Computed values

| compound | symmetry | case | theory | remark | result |
|---|---|---|---|---|---|
| double perovskite strontium aluminum niobate | - | Sm atom occupying a Sr lattice site, growth conditions giving the lowest defect formation energy | r²SCAN with HSE06 band edges | further charges may be stable | formation energy with the Fermi level at midgap -0.75 eV |
| zinc-blende boron arsenide | - | F_i migration, q = -1 | DFT-r2SCAN | - | energy barrier for three-dimensional migration 0.84 eV |
| scandium dioxide | C2/m, #12 | N atom occupying an O lattice site, site multiplicity 4, Wyckoff letter i, coordinates 0.4, 0, 0.55 | r²SCAN with HSE06 band edges | further charges may be stable | ZPL (e⁻ capture at q = 0) 2.81 eV; reorganisation energy λ for electron capture by a centre of charge 0 1.00 eV; mean phonon energy ħω for electron capture at q = 0 85 meV; lower bound to the Huang-Rhys S factor for electron capture at a centre in charge state 0 11.7; classical barrier for electron capture by multiphonon emission at a center of charge 0 0.83 eV; luminescence band maximum for radiative capture of an electron by the defect with charge 0 1.82 eV |
| (10-11)-oriented NiAs-type chromium(II) selenide surface | - | terminated by half a plane of Cr over Se | DFT-r2SCAN | - | sphere-integrated magnetic moment of the topmost chromium atoms 3.74 Bohr magnetons |
| (001)-oriented Nb2CoSi2 surface | Immm, #71 | terminated by Nb over CoSi2 | DFT-r2SCAN | - | sphere-integrated magnetic moment of the topmost cobalt atoms 0.24 Bohr magnetons |
| α-Ca(BH4)2 | Fddd | (111) surface, ending in half a plane of H over H, from the bulk band edges | DFT-HSE06 | - | ionisation energy 8.4 eV |
| Sr5P8 | C2/m, #12 | C atom occupying a P lattice site, site multiplicity 4, Wyckoff letter i, coordinates 0.29, 0, 0.74 | r²SCAN+rVV10 with HSE06 band edges | - | N_unpaired (q = +2) 1; N_unpaired (q = +1) 0.00; N_unpaired (q = 0) 1; N_unpaired (q = -1) 0.00 |
| KLYF | P21/c, #14 | antisite Y on the Li sublattice | r²SCAN with HSE06 band edges | - | spectral width of the emission at T = 300 K (h⁺ capture, initial q = +1) 0.80 eV |